With LAK on r2SCAN geometries, we obtain for a Zn atom (bonded to 4 O; to 3 O without the defect; 3.73 Å from the defect) at an O vacancy holding two H (charge 0; as two H on metals; the missing O was bonded to 2 In and 1 Zn; nearest metals Zn at 1.8 Å, In at 1.9 Å, In at 2.4 Å, In at 3.1 Å and Zn at 3.6 Å) in amorphous In-Zn oxide (In:Zn = 1:2) (remark: such values missed their lab check; a learned potential made the glass) a ⁶⁷Zn C_Q of 45.7 MHz. With LAK on r2SCAN geometries, we obtain for a Zn atom (bonded to 4 O; 3.82 Å from the defect) at an O vacancy with one H 2.4 Å away (charge -1; as H on metal; the missing O was bonded to 1 In, 1 Ga and 2 Zn; the metals nearest to the vacant site are Zn at 1.5 Å, Zn at 1.6 Å, In at 2.0 Å, Ga at 3.0 Å and Ga at 3.6 Å) in amorphous In-Ga-Zn oxide (In:Ga:Zn = 1:1:2) (remark: such values missed their lab check; a learned potential made the glass; it may ionize in a larger cell; metals trap two of the electrons, and in HSE06 such forms are almost never as stable as charge +1; includes a lasting rearrangement of the glass) a ⁶⁷Zn C_Q of -19.7 MHz. With HSE06 on r2SCAN geometries, we obtain for a Zn atom (bonded to 4 O; 2.77 Å from the defect) at interstitial H (charge -1; as H on metal; nearest metals Zn at 1.7 Å, Zn at 1.9 Å, Zn at 2.5 Å, Zn at 2.8 Å and Zn at 3.1 Å) in amorphous In-Ga-Zn oxide (In:Ga:Zn = 2:1:3) (remark: such values missed their lab check; a learned potential made the glass; usually not the lowest form at this charge; includes a lasting rearrangement of the glass) a ⁶⁷Zn C_Q of -22.4 MHz. Calculations on a Zn atom (bonded to 3 O; to 4 O without the defect; 3.38 Å from the defect) at an O vacancy holding one H (charge +1; as H on metal; the missing O was bonded to 1 In and 2 Ga; nearest metals Ga at 2.0 Å, In at 2.1 Å, Ga at 2.2 Å, Ga at 3.1 Å and In at 3.6 Å) in amorphous InGaZnO_x (In/Ga/Zn molar ratio 1/4/1) with LAK on r2SCAN geometries (remark: such values missed their lab check; a learned potential made the glass) yield a ⁶⁷Zn C_Q of 46.5 MHz. Calculations on a Zn atom (bonded to 4 O at 1.94 to 2.08 Å) in amorphous InGaZnO_x (In/Ga/Zn molar ratio 3/2/1) (defect-free, melt-quenched sample 5) with LAK on r2SCAN geometries (remark: such values missed their lab check; a learned potential made the glass) yield a ⁶⁷Zn C_Q of 22.0 MHz. Calculations on a Zn atom (bonded to 4 O at 1.96 to 2.12 Å) (the higher in coupling of 2 such) in amorphous ternary oxide containing gallium and zinc in a mole ratio of 1 to 5 (defect-free, melt-quenched sample 4) with r2SCAN with semicore states (remark: such values missed their lab check; a learned potential made the glass) yield a ⁶⁷Zn C_Q of 40.2 MHz. With r2SCAN, we obtain for a Zn atom (bonded to 4 O; 2.64 Å from the defect) at an O vacancy holding two H (charge 0; as two H on metals; the missing O was bonded to 1 In and 2 Zn; nearest metals Zn at 2.0 Å, In at 2.1 Å, Zn at 2.3 Å, In at 3.4 Å and In at 3.4 Å) in amorphous ternary oxide containing indium and zinc in a mole ratio of 2 to 1 (remark: such values missed their lab check; a learned potential made the glass) a ⁶⁷Zn C_Q of 31.3 MHz and a η_Q of 0.74. With r2SCAN, we obtain for a Zn atom (bonded to 4 O; 3.63 Å from the defect) at interstitial H (charge -1; as H on metal; nearest metals In at 1.8 Å, In at 1.9 Å, In at 3.0 Å, In at 3.5 Å and Zn at 3.6 Å) in amorphous ternary oxide containing indium and zinc in a mole ratio of 5 to 1 (remark: such values missed their lab check; a learned potential made the glass; usually not the lowest form at this charge; the sign means little, as η is near 1) a ⁶⁷Zn C_Q of -14.6 MHz and a η_Q of 0.99.